Calculated properties

NbW2Mo3C6 (space group P3m1) by LDA (VWN) -> average DOS within approximately ±0.4 eV of the Fermi level 0.291 states/eV per atom
KCo2Hg9 (space group P6/mmm), +2% uniaxial strain parallel to [1-100] by GGA-PBE -> average DOS within approximately ±0.4 eV of the Fermi level 0.730 states/eV per atom, near-EF spin polarization -47.12 %, maximum local spin moment 1.311 μ_B, E_strain 0.724 meV/atom, σ (uniaxial, tension positive) 0.436 GPa
InGaSe2 (space group P4/ncc) by rev-vdW-DF2 -> average DOS within approximately ±0.4 eV of the Fermi level 0.144 states/eV per atom, energy per atom referenced to the P3m1 structure 0.73 meV/atom
TiNb5W2C4 (space group Pm), +0.8% uniaxial strain parallel to [001] by GGA-PBE -> average DOS within approximately ±0.4 eV of the Fermi level 0.431 states/eV per atom
HfMo2ReS8 (space group P3m1) by LDA -> average DOS within approximately ±0.4 eV of the Fermi level 0.284 states/eV per atom, maximum local spin moment 0.002 μ_B
Au4Al5Sn3 (space group P-42m), using the Au4Al5Ga3 cell parameters by GGA-PBE -> average DOS within approximately ±0.4 eV of the Fermi level 0.258 states/eV per atom
CrMnPGe (space group Cm) by LAK (remark: doubtful) -> average DOS within approximately ±0.4 eV of the Fermi level 0.423 states/eV per atom, maximum local spin moment 2.683 μ_B
RuAgO3 (space group Fd-3m) by LDA -> average DOS within approximately ±0.4 eV of the Fermi level 0.768 states/eV per atom